Task: estimate the PBEsol on r²SCAN+rVV10 geometries result for rutile TiO$_{2}$ with 2 Ti replaced by La and 1 oxygen vacancy in a supercell of 8 formula units (lowest arrangement found, (110) film clamped to the lattice of SnO2, space group P1, the ideal rutile cell's axes a ≤ b) (remark: not checked against measurements; the rutile cell is probably only metastable; the rutile cell is partly reconstructed; for one orientation of the dopants).
Answer: average BEC of O along a -2.42 e, mean Born effective charge Z*$_{bb}$ of O -2.49 e and Born effective charge along c averaged over all O ions -2.72 e

Q: What does PBEsol on r²SCAN+rVV10 geometries give for anatase TiO2 with 2 B for Ti and 1 O vacancy in 16 formula units (lowest arrangement found, stress-free, space group P-1, the ideal anatase cell's axes a ≤ b) (remark: not checked against measurements)?
A: The average BEC of O along a is -2.97 e, the mean Born effective charge Z*$_{bb}$ of O is -2.81 e and the Born effective charge along c averaged over all O ions is -2.60 e.